According to r²SCAN, a (0001)-oriented surface of Ba<sub>3</sub>Zr<sub>8</sub>N<sub>12</sub> in P-3m1 has an E<sub>vac</sub> − E<sub>F</sub> of 2.5 eV.

At the r2SCAN+rVV10 level, a (103)-oriented surface of Li<sub>2</sub>NbO<sub>3</sub> in Immm shows an E<sub>vac</sub> − E<sub>F</sub> of 2.8 eV.

At the r²SCAN level, a (0001)-oriented surface of CrRu<sub>3</sub> in P6<sub>3</sub>/mmc shows an E<sub>vac</sub> − E<sub>F</sub> of 4.6 eV.

According to r²SCAN, the (001) surface of TaW5Si2 in Pmma has an E<sub>vac</sub> − E<sub>F</sub> of 4.4 eV.

At the r²SCAN level, a (10-10)-oriented surface of tungsten tetraboride (WB<sub>4</sub>) in P6<sub>3</sub>/mmc shows an E<sub>vac</sub> − E<sub>F</sub> of 5.4 eV.

According to r²SCAN, the (10-14) surface of Th2GeTe in R-3m has an E<sub>vac</sub> − E<sub>F</sub> of 3.2 eV.

At the r²SCAN level, a (110)-oriented surface of Nb<sub>11</sub>VSi<sub>11</sub>B in Imm2 shows an E<sub>vac</sub> − E<sub>F</sub> of 4.4 eV.

At the r²SCAN level, a (01-18)-oriented surface of Co<sub>4</sub>Ge in R-3m shows an E<sub>vac</sub> − E<sub>F</sub> of 4.8 eV.

According to r²SCAN, a (221)-oriented surface of NiCu<sub>2</sub>Zn in P4/mmm (no spin) has an E<sub>vac</sub> − E<sub>F</sub> of 4.6 eV.

According to r²SCAN, a (0001)-oriented surface of V<sub>2</sub>Cd<sub>2</sub>C in P-3m1 has an E<sub>vac</sub> − E<sub>F</sub> of 4.2 eV.

At the r2SCAN+rVV10 level, a (101)-oriented surface of Sr<sub>2</sub>HgBi in P4/mmm shows an E<sub>vac</sub> − E<sub>F</sub> of 2.6 eV.

At the r²SCAN level, a (001)-oriented surface of SrAl<sub>3</sub>Ge in P4/mmm shows an E<sub>vac</sub> − E<sub>F</sub> of 2.3 eV.

According to r2SCAN+D4, the (001) surface of LaC7 in C2/m has an E<sub>vac</sub> − E<sub>F</sub> of 3.5 eV.

According to r²SCAN, a (131)-oriented surface of Ti<sub>3</sub>Ni<sub>2</sub>Si<sub>3</sub> in Cmcm (no spin) has an E<sub>vac</sub> − E<sub>F</sub> of 4.5 eV.

At the r²SCAN level, a (02-21)-oriented surface of Zr<sub>2</sub>IrAl<sub>3</sub> in R-3m shows an E<sub>vac</sub> − E<sub>F</sub> of 4.0 eV.

According to r²SCAN, a (111)-oriented surface of YPd in Pm-3m has an E<sub>vac</sub> − E<sub>F</sub> of 3.1 eV.

According to r²SCAN, the (001) surface of CsBa3Ge4 in Pmmn has an E<sub>vac</sub> − E<sub>F</sub> of 1.2 eV.

At the r²SCAN level, a (211)-oriented surface of Hf<sub>4</sub>Ru<sub>7</sub>As<sub>6</sub> in Im-3m shows an E<sub>vac</sub> − E<sub>F</sub> of 4.1 eV.

According to r²SCAN, a (201)-oriented surface of Fe<sub>3</sub>NiAl<sub>4</sub> in P4/mmm has an E<sub>vac</sub> − E<sub>F</sub> of 4.6 eV.

According to r²SCAN, a (12-2)-oriented surface of Ti<sub>3</sub>TaOs<sub>5</sub>Ge in P2<sub>1</sub>/m has an E<sub>vac</sub> − E<sub>F</sub> of 4.7 eV.

At the r²SCAN level, a (100)-oriented surface of Pt<sub>2</sub>GeSi in P2<sub>1</sub>/c shows an E<sub>vac</sub> − E<sub>F</sub> of 4.8 eV.

According to r²SCAN, the (11-20) surface of Ti2Mo3N6 in P63/mcm has an E<sub>vac</sub> − E<sub>F</sub> of 3.9 eV.

According to r²SCAN, the (201) surface of SrScHf2N4 in C2/m has an E<sub>vac</sub> − E<sub>F</sub> of 2.8 eV.

At the r²SCAN level, a (110)-oriented surface of LaNiGa<sub>2</sub> in Cmcm (no spin) shows an E<sub>vac</sub> − E<sub>F</sub> of 3.0 eV.